DFT results

r2SCAN gives ZnTiSb2O6 [P1, #1] a mean electron mass of 2.20 m_e.